Calculated properties

With r²SCAN, we obtain for IrIn6 (P4/mmm) (-3% biaxial strain in the (110) plane) (remark: doubtful) a strain-induced change in total energy of 5.924 meV atom⁻¹.
With HSE06, we obtain for rhombohedral Ni3Ba (R-3m, #166) ([0001] axis strained uniaxially by +2%) a calculated band gap of 0.00 eV.
With r²SCAN, we obtain for tetragonal Zn4Se3Te (I-42m, #121) an ε(0) of 9.9.
Calculations on Ag2ScGaSe4 (I-4) with PBEsol yield a Voigt–Reuss–Hill shear modulus of 10.74 GPa, a Hill-averaged Young's modulus of 30.36 GPa, an elastic constant C11 of 65.81 GPa, an elastic constant C12 of 53.35 GPa and an elastic constant C13 of 53.68 GPa.
Calculations on monoclinic K4HClBr2 (P2/m, #10) (under biaxial strain of +2.25% in the (001) plane) with PBEsol yield an atomic volume of 31.8 Å³ per atom.
Calculations on monoclinic HgCd2Se3 (Cc, #9) (under biaxial strain of -1.5% in the (001) plane) with HSE06 yield a calculated E_g^dir of 0.929 eV, a strain-induced change in total energy of 3.904 meV atom⁻¹ and an average in-plane normal stress (+ tensile, − compressive) of -1.346 GPa.
With optPBE-vdW, we obtain for orthorhombic W2VZrN2 (Amm2, #38) a calculated band gap of 0.00 eV.
Calculations on trigonal CuAgF6 (P312, #149) (+3.6% shear, axes [11-20] and [1-100]) with LDA+U yield a total magnetic moment per atom of 0.00 μB per atom.
With r²SCAN, we obtain for monoclinic BiAg5F8 (C2/m, #12) (remark: doubtful) a harmonic mean of the directional hole effective masses of 4.532 mₑ.
With r²SCAN, we obtain for beta-beryllium monoxide ([110] axis strained uniaxially by +2%) (remark: without LO-TO splitting) a highest optical phonon frequency at Γ of 992 cm^-1. When unstrained BeO (bromellite, P63mc) is measured, the highest zone-centre phonon is 1097 cm⁻¹ (Raman).
With r2SCAN+D3(BJ), we obtain for rhombohedral SnGaAlI6 (R3, #146) ([1-100] axis strained uniaxially by +0.5%) a c lattice constant of 23.39 angstrom, a volumetric mass density of 4.386 g/cm^3, a mean distance to the closest neighbouring atom of 2.628 angstrom, a shortest I–neighbor distance in the first coordination shell of 2.559 angstrom, a maximum distance from I to its first-shell neighbors of 2.665 angstrom and a mean transverse strain ε_trans of -0.116 %.
Calculations on K5H4F (R-3m) with AM05 yield a conduction-band effective mass of 0.53 mₑ.
Calculations on TiRuRhAl (F-43m) with r²SCAN (remark: doubtful: the gap is so narrow that the bands may be crossed or inverted) yield a calculated E_g^dir of 0.115 eV.
With r²SCAN, we obtain for Cs2CaH2F2 (I4/mmm) (at 2 GPa) an atomic volume of 21.1 Å³ per atom.
Calculations on cubic FeCo2Si (Fm-3m, #225) ([001] axis strained uniaxially by -3.6%) with HSEsol yield a calculated band gap of 0.00 eV.
With r2SCAN+rVV10, we obtain for rhombohedral ScSb3Se2Te4 (R3m, #160) a lattice parameter a of 4.152 angstrom, a c lattice constant of 60.41 angstrom, a volumetric mass density of 5.957 g/cm^3 and a mean distance to the closest neighbouring atom of 2.932 angstrom.
With r²SCAN, we obtain for rhombohedral Ti2CGe (R3m, #160) an electrical resistivity at 300 K of 18.0 μΩ-cm. In experiments on Ti2CGe (211 MAX phase, P63/mmc), the resistivity is 30 μΩ cm (300 K).
With DD-PBE0, we obtain for AlSiSe (R-3m) (on the lattice of AlSiS) a calculated E_g^dir of 2.696 eV.
Calculations on tetragonal CuAuZr4 (I422, #97) with r²SCAN yield a formation energy of -0.27 eV per atom.
With LDA, we obtain for Pb2Ge2S3Se (R-3m) (on the lattice of Pb2Sn2S3Se) (remark: doubtful: the gap is so narrow that the bands may be crossed or inverted) a calculated band gap of 0.10 eV.
Calculations on orthorhombic Al3PAs2 (Imm2, #44) (under biaxial strain of +1.5% in the (001) plane) with PBEsol yield an atomic volume of 22.4 Å³ per atom.
Calculations on In4GaP4As (I-4m2) (at 0.5 GPa) with PET-OMat-S (machine-learned potential) (remark: without LO-TO splitting) yield a highest optical phonon frequency at Γ of 328 cm^-1.
With r²SCAN, we obtain for tetragonal B4P2AsSb (P-4m2, #115) a conduction-band effective mass of 0.30 mₑ.
With r²SCAN, we obtain for PtAg3 (Pm-3m) (+3% uniaxial strain along [111], other dimensions held) a D(E) averaged from about 0.2 eV below to about 0.2 eV above E_F of 0.276 states/eV per atom, a Fermi-surface average of v_F of 10.01 10⁵ m/s, a strain-induced change in total energy of 9.117 meV atom⁻¹ and a σ (uniaxial, tension positive) of 5.600 GPa.